Compound; Case; Functional; Remark; Result
gas-phase reaction MoHI3 → MoI2 + HI; -; ωB97M(2)//PBE0-D3(BJ); not checked against measurements; ΔH_rxn at 298 K 203.9 kJ mol⁻¹
gas-phase reaction Al(CH3O)Cl2 → Al(CH3O)Cl + Cl; -; ωB97M(2)//PBE0-D3(BJ); not checked against measurements; ΔrH(298 K) 485.1 kJ mol⁻¹
gas-phase reaction SbI3 + NH3 → SbI2(NH2) + HI; -; ωB97M(2)//PBE0-D3(BJ); not checked against measurements; ΔH_rxn at 298 K 88.5 kJ mol⁻¹
gas-phase reaction Y(OtBu)3 → Y(OH)(OtBu)2 + Me2C=CH2; -; CCSD(T)//PBE0-D3(BJ); not checked against measurements; ΔH_rxn at 298 K 66.7 kJ mol⁻¹
gas-phase reaction Cu(dmap)2 → Cu(CH3N(CH2)CH2CH(CH3)O) + Hdmap; Hdmap: 1-dimethylamino-2-propanol, dmap: 1-dimethylamino-2-propoxide; RPBE//PBE0-D3(BJ); not checked against measurements; ΔrH(298 K) 116.4 kJ mol⁻¹
gas-phase reaction GeCl3(NiPr2) → GeCl3(NHiPr) + propene; -; r2SCAN-D4//PBE0-D3(BJ); not checked against measurements; ΔH_rxn at 298 K 62.7 kJ mol⁻¹
gas-phase conversion of VOCl3 to VO(SiH3)Cl2 via silylation by SiH4 with release of HCl; -; PW6B95-D3(BJ)//ωB97X-D3(BJ); "not checked against measurements; a species has a lower, rearranged form"; ΔrH(298 K) 98.9 kJ mol⁻¹
the gas-phase reaction BiH2(SH) → BiH + H2S; -; r2SCAN-D4//PBE0-D3(BJ); "not checked against measurements; spin-orbit coupling is treated only roughly"; ΔH_rxn at 298 K 51.6 kJ mol⁻¹
gas-phase reaction InH3 + H2O → InH2(OH) + H2; -; PBE0-D3(BJ); not checked against measurements; "ΔH_rxn at 298 K -20.8 kJ mol⁻¹; reaction entropy change at 298 K, 1 bar -11 J/(mol K)"
abstraction TiI4(g) + SiCl3(g) → TiI3(g) + SiCl3I(g); -; PBE0-D3(BJ)//ωB97X-D3(BJ); the same calculation in ωB97M-V missed its lab check on transition metals' reaction enthalpies; ΔrH(298 K) -71.2 kJ mol⁻¹
gas-phase abstraction Ru(EtCp)(dmpd) + H → Ru(cyclo[C(CH2CH2)CHCHCHCH])(dmpd) + H2; dmpd: 2,4-dimethylpentadienyl; ωB97M-V//ωB97X-D3(BJ); this method missed its lab check on transition metals' reaction enthalpies; "ΔrH(298 K) 39.0 kJ mol⁻¹; free enthalpy of reaction ΔrG at 100 °C and 1 bar 34.4 kJ mol⁻¹; free enthalpy of reaction ΔrG at 200 °C and 1 bar 32.8 kJ mol⁻¹; free enthalpy of reaction ΔrG at 300 °C and 1 bar 31.2 kJ mol⁻¹; free enthalpy of reaction ΔrG at 400 °C and 1 bar 29.4 kJ mol⁻¹"
gas-phase reaction SnCl3(OEt) → SnHCl3 + MeCHO; -; ωB97M-V//PBE0-D3(BJ); not checked against measurements; "ΔH_rxn at 298 K 80.7 kJ mol⁻¹; Gibbs free energy of reaction at 298 K and 1 bar 32 kJ mol⁻¹; Gibbs free energy of reaction at 500 K and 1 bar -4 kJ mol⁻¹; Gibbs free energy of reaction at 700 K and 1 bar -40 kJ mol⁻¹"
gas-phase reaction MoCl5 + NH3 → MoCl4(NH2) + HCl; -; PBE0-D3(BJ); not checked against measurements; "ΔH_rxn at 298 K -15.8 kJ mol⁻¹; reaction entropy change at 298 K, 1 bar -3 J/(mol K)"
gas-phase reaction SiH3CH3 → SiH2CH3 + H; -; PBE0-D3(BJ); not checked against measurements; "ΔrH(298 K) 368.0 kJ mol⁻¹; ΔS at 298 K and 1 bar 127 J/(mol K)"
gas-phase reaction Al(CH3)2Cp → Al(CH3)2 + Cp; -; CCSD(T)//PBE0-D3(BJ); not checked against measurements; ΔrH(298 K) 334.1 kJ mol⁻¹
gas-phase reaction ScBr3 → ScBr2 + Br; -; ωB97M(2)//PBE0-D3(BJ); not checked against measurements; ΔrH(298 K) 426.7 kJ mol⁻¹
gas-phase reaction Al(N(CH3)2)2(MeCp) → Al(N(CH3)2)(CH3N)(MeCp) + CH3; -; ωB97M(2)//PBE0-D3(BJ); not checked against measurements; ΔrH(298 K) 352.0 kJ mol⁻¹
the gas-phase reaction Al(CH3CH(CH3)O)I2 → Al(CH3CHO)I2 + CH3; -; CCSD(T)//PBE0-D3(BJ); not checked against measurements; ΔrH(298 K) 368.8 kJ mol⁻¹
gas-phase reaction HF + cyclo[CH2SiH2CH2SiH2] → CH3SiH2CH2SiH2F; "second reactant: a molecular model of a carbosilane ring of two Si; surface modeled: a low-k organosilicate"; ωB97M-V//ωB97X-D3(BJ); not checked against measurements; "ΔrH(298 K) -215.9 kJ mol⁻¹; free enthalpy of reaction ΔrG at 100 °C and 1 bar -175.8 kJ mol⁻¹; free enthalpy of reaction ΔrG at 200 °C and 1 bar -164.3 kJ mol⁻¹; free enthalpy of reaction ΔrG at 300 °C and 1 bar -152.6 kJ mol⁻¹; free enthalpy of reaction ΔrG at 400 °C and 1 bar -140.9 kJ mol⁻¹"
gas-phase reaction Ti(NMe2)3(OiPr) → Ti(NMe2)3(OH) + propene; -; CCSD(T)//PBE0-D3(BJ); not checked against measurements; ΔH_rxn at 298 K 72.9 kJ mol⁻¹
the gas-phase abstraction AlCl3 + SiCl3 → AlCl2 + SiCl4; -; PW6B95-D3(BJ)//ωB97X-D3(BJ); -; ΔrH(298 K) 26.3 kJ mol⁻¹
gas-phase reaction SiCl3CH2CHCH2 → CH2CHCH2 + SiCl3; -; ωB97M(2)//PBE0-D3(BJ); not checked against measurements; ΔrH(298 K) 331.9 kJ mol⁻¹
gas-phase silylation Cu(P(CH3)3)(acac) + SiH4 → Cu(P(CH3)3)(SiH3) + Hacac; Hacac: acetylacetone (enol), acac: acetylacetonate; r2SCAN-D4//ωB97X-D3(BJ); not checked against measurements; ΔrH(298 K) 92.0 kJ mol⁻¹
the gas-phase reaction Nb(NEt2)5 + H2O → Nb(NEt2)4(OH) + HNEt2; -; ωB97M(2)//PBE0-D3(BJ); not checked against measurements; ΔH_rxn at 298 K -56.7 kJ mol⁻¹
gas-phase reaction NH3 + cyclo[OSiH2OSiH2OSiH2] → NH2SiH2OSiH2OSiH2OH; "second reactant: a molecular model of a siloxane ring of three Si; surface modeled: silica"; PW6B95-D3(BJ)//ωB97X-D3(BJ); not checked against measurements; ΔrH(298 K) 25.2 kJ mol⁻¹
gas-phase reaction MoOCl4 + Si(O)(OSiH3)2 → MoO(OSiCl(OSiH3)2)Cl3; "second reactant: a molecular model of a silanone, which is an Si=O; surface modeled: silica"; PW6B95-D3(BJ)//ωB97X-D3(BJ); "not checked against measurements; the new group bends back onto the metal, which a surface may not allow"; ΔrH(298 K) -306.7 kJ mol⁻¹
gas-phase reaction Sb(SiMe3)3 + H2O → Sb(SiMe3)2(OH) + SiHMe3; -; ωB97M-V//PBE0-D3(BJ); not checked against measurements; "ΔH_rxn at 298 K 60.1 kJ mol⁻¹; Gibbs free energy of reaction at 298 K and 1 bar 45 kJ mol⁻¹; Gibbs free energy of reaction at 500 K and 1 bar 35 kJ mol⁻¹; Gibbs free energy of reaction at 700 K and 1 bar 24 kJ mol⁻¹"
gas-phase reaction B(OMe)3 → BH(OMe)2 + HCHO; -; PBE0-D3(BJ); not checked against measurements; "ΔH_rxn at 298 K 216.1 kJ mol⁻¹; reaction entropy change at 298 K, 1 bar 166 J/(mol K)"
gas-phase reaction HfCp(NMe2)3 → HfCpH(NMe2)2 + MeN=CH2; -; r2SCAN-D4//PBE0-D3(BJ); not checked against measurements; ΔH_rxn at 298 K 184.4 kJ mol⁻¹
protonolysis reaction HfF4(g) + CH3OH(g) → Hf(CH3O)F3(g) + HF(g); -; r2SCAN-D4//ωB97X-D3(BJ); the same calculation in ωB97M-V missed its lab check on transition metals' reaction enthalpies; ΔrH(298 K) 33.6 kJ mol⁻¹
gas-phase reaction AlH2(Me-amd) → AlH2(CH3NC(CH3)NCH2) + H; Me-amd: N,N'-dimethylacetamidinate; r2SCAN-D4//PBE0-D3(BJ); not checked against measurements; ΔrH(298 K) 343.5 kJ mol⁻¹
the gas-phase reaction Al(CH3)3 + SiH3OSiOSiH3 → Al(Si(CH3)(OSiH3)2)(CH3)2; "second reactant: a molecular model of a twofold Si, which is a silylene; surface modeled: silica"; r2SCAN-D4//ωB97X-D3(BJ); "not checked against measurements; the new group bends back onto the metal, which a surface may not allow"; ΔrH(298 K) -150.8 kJ mol⁻¹